- bare (110) face of tungsten, MoCl5 adsorbed on a full inhibitor layer of pyridine (bound by pyridine → C5H4N* + ½ H2; 4.7 per nm²), less one molecule per cell,, 1.48 nm² supercell, gas pressure 10 Pa: transition-state theory on r2SCAN+rVV10 (remark: not checked against measurements; the inhibitors move aside, over an unknown barrier; with estimated vibrations) log10 of the equilibrium fractional coverage by the intact molecule, ignoring reactions (400 °C) 0.0
- diamond cubic Si (space group Fd-3m), interstitial Ti, charge +2, spin 1, about C3v symmetry, nucleus: Si with 4 Si at 2.34 to 2.47 Å and 1 Ti at 2.48 Å, 2.48 Å from the atom with the most spin, mean of 3 alike: r2SCAN on HSE06 geometries net spin on the atom (in its Voronoi cell) 0.023 electrons
- RuH2(PF3)2(a) → RuH2(PF3)(a) + PF3(a) on the (110) face of CsCl-prototype RuSi terminated by both Ru and Si: optB88-vdW//rev-vdW-DF2 (remark: the same calculation in rev-vdW-DF2 missed its lab check; the barrier may be too low, as DFT didn't follow the whole path) activation barrier from the adsorbed reactant 0.99 eV
- hydroxylated anatase TiO2(001) with a terminal OH coverage of 4.7 per nm², in which 1.6 OH per nm² have been replaced by Br, cell area 1.28 nm²: r2SCAN+rVV10 (remark: a rebuilt layer, which a real surface needn't reach; from a provisional projection) mean ICOHP of the intact back bonds to O before the modification (surface Ti bonded to 1 Br of the added atoms) -4.43 eV, mean ICOHP of the intact back bonds to O after the modification (surface Ti bonded to 1 Br of the added atoms) -4.55 eV
- low-density amorphous InGaZnO4 (5.24 g/cm³), O atom (bonded to 1 In, 1 Ga and 1 Zn; 3.69 Å from the defect) at an O vacancy (charge +2; the missing O was bonded to 2 In, 1 Ga and 1 Zn; nearest metals Zn at 1.9 Å, Ga at 2.0 Å, In at 2.3 Å, In at 3.1 Å and In at 3.6 Å): LAK on r2SCAN geometries (remark: such values missed their lab check; a learned potential made the glass; includes a lasting rearrangement of the glass) quadrupole coupling C_Q of ¹⁷O 3.77 MHz
- Ta segregant at the Ti-terminated Ru(0001)/TiN(111) coincidence interface, 1 solute per 1.01 nm², 16:13 surface unit cell match, twist angle 13.9°, TiN strain 0.3% and 0.3%: RPBE (remark: the same calculation in r2SCAN missed its lab check; an idealized interface, with no sites tried inside the TiN; the conductor would break within itself first) Rice-Wang change in the work of separation per solute atom (negative if embrittling) (solute on the TiN fracture surface) 2.90 eV
- gas-phase reaction SF2 → SF + F: a collision-limit estimate on ωB97M(2)//PBE0-D3(BJ) (remark: not checked against measurements) log10 of an upper bound on the high-pressure rate constant in s⁻¹ (200 °C) -24.4, log10 of an upper bound on the high-pressure rate constant in s⁻¹ (300 °C) -17.2, log10 of an upper bound on the high-pressure rate constant in s⁻¹ (400 °C) -12.2
- CH2C adsorbed on Al-terminated Al3Ti(110): rev-vdW-DF2 (remark: this method missed its lab check) formation energy (against CH4(g) and H2(g)) 2.30 eV
- La3Ga (space group Pm-3m, No. 221), cell and coordinates from the r²SCAN meta-GGA: PBEsol + Boltzmann transport with a constant relaxation time (remark: the same calculation in r2SCAN missed its lab check on Hall coefficients for a constant mean free path; the lattice has imaginary phonons at 295 K in one or more functionals) ordinary weak-field Hall coefficient at 295 K (negative if electron-like) -0.448 ×10⁻¹⁰ m³/C
- gaseous Fe(CO)4(OH2), name: aquatetracarbonyliron: PBE0-D3(BJ)//ωB97X-D3(BJ) (remark: not checked against measurements; the double hybrid and the other functionals disagree) vertical ionization energy 7.63 eV, adiabatic ionization energy 6.74 eV, vertical electron affinity 0.83 eV, adiabatic electron affinity (the anion is in loosely held pieces) 2.20 eV
- NH3-mediated Ga–N bond scission in the GaN model cluster Ga(OH)2(H2O)-NHGa(OH)2(H2O) in water, 3 additional explicit water molecules, 1 M etchant, pathway in which the metal first binds the incoming group: ωB97M-V/C-PCM//B3LYP-D4 (remark: this method missed its lab check; the change with temperature is unreliable; the metal has fewer neighbors than in many solids, so may react far more easily than its film; the metal may hold too few waters; ωB97M-V's barriers on metals are below measured ones; forms with a further bridge, which can be much lower, were left out) log10 of the Eyring rate per bond in s⁻¹ (80 °C, 1 mol/L of etchant) 4.7
- β-Si3N4(0001) surface with 6.0 NH2 and 6.0 NH groups per nm², surface N atom (bonded to H and Si, and to Si of the adsorbate; donating an H bond to N; level with the adsorbate-free surface's top heavy atom) beside the adsorbed product of the step N-Si(SiCl3)Cl2* + NH3 → N-Si(SiCl3)Cl(NH2)* + HCl (earlier: Si2Cl6 binds at N-H and loses Cl as HCl; SiCl3 = trichlorosilyl), coverage 0.67 × 10¹⁴ cm⁻²: PBEsol ΔSCF on r2SCAN+rVV10 geometries (remark: its lab check passed, but had no case like this; the product may have lower forms) core-level N 1s binding energy (from the vacuum level of the adsorbate-free surface, calibrated to one measured line) 401.62 eV, core-level N 1s binding-energy shift (relative to the substrate's own line) 1.07 eV
- the reaction RuH2(PF3)* → RuH2* + PF3* on Al-terminated RuAl(100): harmonic transition-state theory on r2SCAN+rVV10//rev-vdW-DF2 (remark: the same calculation in rev-vdW-DF2 missed its lab check on barriers; an adsorbate has partly split) log10 of the backward rate constant in s⁻¹ (300 °C, per site at unit coverages) 2.1
- polar orthorhombic (Pca21) Hf0.5Zr0.5O2 with Ga on 12.5% of the cation sites and Ta on 12.5% of the cation sites, cell and ions relaxed to zero stress, single Hf12Zr12Ga4Ta4O64 SQS cell, single-domain state, 1 along the long axis, 3 along P measured from the fluorite phase: r2SCAN+rVV10 (remark: not checked against measurements; uncertain, as one strain is very soft) piezoelectric constant d31 -12.6 pm/V, piezoelectric constant d32 -2.7 pm/V, piezoelectric constant d15 -7.7 pm/V, piezoelectric constant d24 10.9 pm/V
- GeO2 film on the Ge(111) substrate, O atom (bonded to 1 H at 0.97 Å and 1 Ge at 1.73 Å with an angle of 111°; 5.2 Å into the amorphous GeO2 from the interface) in a stack: HSE06 ΔSCF (remark: atoms' shifts narrowly missed their lab check; one small model of the interface) core-level O 1s binding-energy shift (relative to the mean line inside the amorphous GeO2) 0.28 eV
- H-covered diamond(111), reaction H(g) + H* → H2(g) (abstraction by a radical) at a surface C atom, 0.88 nm² cell: r2SCAN+rVV10 (remark: this method missed its lab check on barriers) activation barrier (from the adsorbed state) 0.08 eV, transition-state energy (relative to the separated reactants) -0.05 eV, reverse barrier (from the adsorbed products) 0.29 eV, overall barrier (largest rise from any state to a later one, desorption included) 0.08 eV